Simulation summary

rMS-RPBEl gives CrIr4 (I4/m) (lattice fixed to that of CrCo4) a density of states within about 0.2 eV of the Fermi level of 0.612 states/eV per atom.